When SnHf2SiO8 [Cmm2] is calculated with MACE-MPA-0 (machine-learned potential), the shear modulus (Hill average) is 106.3 GPa, the Young's modulus (Hill average) is 271.8 GPa, the Poisson's ratio (Hill average) is 0.279, the longitudinal speed of sound in a polycrystal is 6.713 km/s, the transverse speed of sound in a polycrystal is 3.718 km/s and the elastic Debye temperature is 548.4 K.
When InGaPSb [P2221] (on the lattice of InAlPSb) is calculated with r2SCAN meta-GGA, the shear modulus (Hill average) is 33.01 GPa, the Young's modulus (Hill average) is 83.28 GPa, the Poisson's ratio (Hill average) is 0.262, the longitudinal speed of sound in a polycrystal is 4.461 km/s, the transverse speed of sound in a polycrystal is 2.535 km/s and the elastic Debye temperature is 278.8 K.
When Pb3PtBa [I4mm] is calculated with r2SCAN meta-GGA, the shear modulus (Hill average) is 16.43 GPa, the Young's modulus (Hill average) is 44.84 GPa, the elastic constant C11 is 75.52 GPa, the elastic constant C12 is 45.51 GPa, the elastic constant C13 is 44.78 GPa and the elastic constant C33 is 77.02 GPa.
When Ir9Co2Rh [P4/mmm] is calculated with MACE-MPA-0 (machine-learned potential), the shear modulus (Hill average) is 201.4 GPa, the Young's modulus (Hill average) is 509.3 GPa, the elastic constant C11 is 576.3 GPa, the elastic constant C12 is 256.6 GPa, the elastic constant C13 is 252.3 GPa and the elastic constant C33 is 566.5 GPa.
We ran MACE-MPA-0 (machine-learned potential) on ordered NiGe1.5Si0.5 [Aem2] and found that its shear modulus (Hill average) is 48.32 GPa, its Young's modulus (Hill average) is 127.4 GPa, its Poisson's ratio (Hill average) is 0.318, its longitudinal speed of sound in a polycrystal is 5.157 km/s, its transverse speed of sound in a polycrystal is 2.663 km/s and its elastic Debye temperature is 361.9 K.
When Al4Ti2NiRh [Imm2] is calculated with SevenNet-0 (machine-learned potential) (remark: doubtful: it relaxed to a cell whose proportions differ from the given one's by over 8%), the shear modulus (Hill average) is 29.71 GPa, the Young's modulus (Hill average) is 83.31 GPa, the Poisson's ratio (Hill average) is 0.402, the longitudinal speed of sound in a polycrystal is 5.900 km/s, the transverse speed of sound in a polycrystal is 2.387 km/s and the elastic Debye temperature is 329.7 K.
When bismuth selenobromide [P63mc] is calculated with PET-OMAD-S+D3(BJ) (machine-learned potential), the shear modulus (Hill average) is 14.86 GPa, the Young's modulus (Hill average) is 38.34 GPa, the elastic constant C11 is 53.35 GPa, the elastic constant C12 is 23.99 GPa, the elastic constant C13 is 19.96 GPa and the elastic constant C33 is 41.93 GPa.
When Zn5S2SeTe2 [Cm] is calculated with PET-OMAD-S (machine-learned potential), the shear modulus (Hill average) is 27.26 GPa, the Young's modulus (Hill average) is 71.02 GPa, the Poisson's ratio (Hill average) is 0.303, the longitudinal speed of sound in a polycrystal is 4.298 km/s, the transverse speed of sound in a polycrystal is 2.286 km/s and the elastic Debye temperature is 267.1 K.
When TeAsCl [P3m1] is calculated with PET-MAD-S 1.6+D3(BJ) (machine-learned potential), the shear modulus (Hill average) is 17.76 GPa, the Young's modulus (Hill average) is 43.94 GPa, the elastic constant C11 is 69.71 GPa, the elastic constant C12 is 17.47 GPa, the elastic constant C13 is 14.79 GPa and the elastic constant C33 is 33.21 GPa.
We ran PET-OMAD-S (machine-learned potential) on InTeS [P21/c] (remark: doubtful: it relaxed to a cell whose proportions differ from the given one's by over 8%) and found that its shear modulus (Hill average) is 17.16 GPa, its Young's modulus (Hill average) is 44.68 GPa, its Poisson's ratio (Hill average) is 0.302, its longitudinal speed of sound in a polycrystal is 3.256 km/s, its transverse speed of sound in a polycrystal is 1.734 km/s and its elastic Debye temperature is 193.2 K.
When Mo3Al [Immm] is calculated with MACE-MPA-0 (machine-learned potential), the shear modulus (Hill average) is 84.83 GPa, the Young's modulus (Hill average) is 227.7 GPa, the Poisson's ratio (Hill average) is 0.342, the longitudinal speed of sound in a polycrystal is 6.461 km/s, the transverse speed of sound in a polycrystal is 3.167 km/s and the elastic Debye temperature is 425.1 K.
We ran MACE-MPA-0 (machine-learned potential) on ordered Cd0.25Zn0.75S [P-4m2] and found that its shear modulus (Hill average) is 26.29 GPa, its Young's modulus (Hill average) is 69.53 GPa, its elastic constant C11 is 109.3 GPa, its elastic constant C12 is 28.80 GPa, its elastic constant C13 is 55.52 GPa and its elastic constant C33 is 88.17 GPa.
We ran PET-OMat-S (machine-learned potential) on InNi2Cu2Lu [P-4m2] and found that its shear modulus (Hill average) is 51.20 GPa, its Young's modulus (Hill average) is 134.3 GPa, its elastic constant C11 is 193.3 GPa, its elastic constant C12 is 71.33 GPa, its elastic constant C13 is 92.75 GPa and its elastic constant C33 is 171.2 GPa.
When Cu2Fe3Ho [P6/mmm] is calculated with MACE-MPA-0 (machine-learned potential), the shear modulus (Hill average) is 53.48 GPa, the Young's modulus (Hill average) is 137.4 GPa, the elastic constant C11 is 168.4 GPa, the elastic constant C12 is 74.36 GPa, the elastic constant C13 is 64.81 GPa and the elastic constant C33 is 217.0 GPa.
We ran EAM (force field) on Au3Ni3Mo2 [Pmmn] (remark: doubtful: it relaxed to a cell whose proportions differ from the given one's by over 8%) and found that its shear modulus (Hill average) is 35.61 GPa, its Young's modulus (Hill average) is 98.78 GPa, its Poisson's ratio (Hill average) is 0.387, its longitudinal speed of sound in a polycrystal is 3.801 km/s, its transverse speed of sound in a polycrystal is 1.633 km/s and its elastic Debye temperature is 223.2 K.
When Co4Ti3 [I4/mmm] is calculated with EAM (force field), the shear modulus (Hill average) is 42.60 GPa, the Young's modulus (Hill average) is 116.0 GPa, the elastic constant C11 is 154.5 GPa, the elastic constant C12 is 129.4 GPa, the elastic constant C13 is 131.3 GPa and the elastic constant C33 is 158.7 GPa.
We ran MACE-MPA-0 (machine-learned potential) on YHfGe [P4/nmm] and found that its shear modulus (Hill average) is 49.10 GPa, its Young's modulus (Hill average) is 122.5 GPa, its elastic constant C11 is 131.5 GPa, its elastic constant C12 is 67.40 GPa, its elastic constant C13 is 43.54 GPa and its elastic constant C33 is 154.3 GPa.
When AlCuZr [Imma] is calculated with MACE-MPA-0 (machine-learned potential), the shear modulus (Hill average) is 65.03 GPa, the Young's modulus (Hill average) is 167.3 GPa, the Poisson's ratio (Hill average) is 0.286, the longitudinal speed of sound in a polycrystal is 5.932 km/s, the transverse speed of sound in a polycrystal is 3.245 km/s and the elastic Debye temperature is 424.9 K.
When divanadium carbide [P-3m1] is calculated with GFN1-xTB (tight binding), the shear modulus (Hill average) is 62.40 GPa, the Young's modulus (Hill average) is 159.8 GPa, the elastic constant C11 is 231.1 GPa, the elastic constant C12 is 76.61 GPa, the elastic constant C13 is 68.65 GPa and the elastic constant C33 is 202.6 GPa.
We ran DFT (PBEsol) on LiBa2O6I [Fm-3m] and found that its shear modulus (Hill average) is 47.44 GPa, its Young's modulus (Hill average) is 120.5 GPa, its elastic constant C11 is 125.5 GPa, its elastic constant C12 is 68.29 GPa, its elastic constant C44 is 66.62 GPa and its Poisson's ratio (Hill average) is 0.270.
When tin dioxide [I-42d] is calculated with MACE-MPA-0 (machine-learned potential), the shear modulus (Hill average) is 9.32 GPa, the Young's modulus (Hill average) is 24.51 GPa, the elastic constant C11 is 43.88 GPa, the elastic constant C12 is 5.39 GPa, the elastic constant C13 is 18.62 GPa and the elastic constant C33 is 26.88 GPa. In experiments on SnO2 (P42/mnm), the Young's modulus is 236 GPa (298 K). In experiments on SnO2 (cassiterite (rutile structure), P42/mnm), the shear modulus is 101.8 GPa (298 K, isotropic average).
We ran PET-OMAD-S (machine-learned potential) on PbMgSnS3 [P3m1] and found that its shear modulus (Hill average) is 26.26 GPa, its Young's modulus (Hill average) is 68.99 GPa, its elastic constant C11 is 90.65 GPa, its elastic constant C12 is 37.83 GPa, its elastic constant C13 is 51.60 GPa and its elastic constant C33 is 93.97 GPa.
When HgPb2STe2 [I4/mmm] is calculated with SevenNet-0 (machine-learned potential), the shear modulus (Hill average) is 9.72 GPa, the Young's modulus (Hill average) is 25.15 GPa, the elastic constant C11 is 40.24 GPa, the elastic constant C12 is 21.33 GPa, the elastic constant C13 is 0.27 GPa and the elastic constant C33 is 58.10 GPa.
We ran PET-MAD-S 1.6 (machine-learned potential) on SnCd5S2Se4 [C2/m] and found that its shear modulus (Hill average) is 29.87 GPa, its Young's modulus (Hill average) is 77.28 GPa, its Poisson's ratio (Hill average) is 0.293, its longitudinal speed of sound in a polycrystal is 3.978 km/s, its transverse speed of sound in a polycrystal is 2.151 km/s and its elastic Debye temperature is 252.3 K.